Calculated properties

DFT-r2SCAN run on ScThAsTe2 [Cmcm] finished: K0 = 64 GPa, modulus of rigidity = 35 GPa, Young's modulus = 90 GPa
r²SCAN+rVV10 run on TiSiSe [P4/nmm] finished: K0 = 74 GPa, modulus of rigidity = 57 GPa, Young's modulus = 135 GPa